We ran rev-vdW-DF2 on an ordered monolayer of the silanetriol C11H27NO3Si (O-H* + R-Si(OH)3 → O-Si(OH)2R* + H2O, R = 11-aminoundecyl) on α-cristobalite SiO2(101) surface with 4.9 single silanol groups per nm² (Γ = 4.9 molecules nm⁻², 2/cell) (remark: this kind of calculation missed its lab check; such tilts were far too large; the silanes aren't cross-linked) and found that its mean tilt of the tails from the surface normal is 30 degrees.

We ran rev-vdW-DF2 on an ordered monolayer of the sulfonic acid C18H38O3S (R-SO3H → RSO3* + ½ H2, R = octadecyl) on bare Cu(100) (5.26 molecules per nm², 2 per cell) (remark: this kind of calculation missed its lab check; such tilts were far too large) and found that its mean tilt of the tails from the surface normal is 27.5 degrees.

When an ordered monolayer of the phosphonic acid C12H27O3P (R-PO(OH)2 → RPO3H* + H*, R = dodecyl, H* on a surface anion) on pristine m-HfO2(-111) (Γ = 4.58 molecules nm⁻², 2/cell) is calculated with rev-vdW-DF2 (remark: this kind of calculation missed its lab check; such tilts were far too large; a proton has passed between the heads, so the equation gives their average form), the mean tilt of the tails from the surface normal is 37 degrees.

When an ordered monolayer of the phosphonic acid C12H11O3P (R-PO(OH)2 → RPO3H* + H*, R = biphenyl-4-yl, H* on a surface anion) on pristine (101) face of TiO2 in the anatase structure (Γ = 5.17 molecules nm⁻², 2/cell) is calculated with rev-vdW-DF2 (remark: this kind of calculation missed its lab check; such tilts were far too large; not every molecule is bonded to the surface; protons moved, so the layer isn't quite the equation's product), the mean tilt of the tails from the surface normal is 9.5 degrees.

When an ordered monolayer of the aminosilane C15H35NSi (O-H* + R-SiMe2(NMe2) → O-SiMe2R* + HNMe2, R = undecyl) on hydroxylated α-Al2O3(0001) (15.3 bridging OH/nm²) (Γ = 3.41 molecules nm⁻², 2/cell) is calculated with rev-vdW-DF2 (remark: this kind of calculation missed its lab check; such tilts were far too large), the mean tilt of the tails from the surface normal is 49.5 degrees.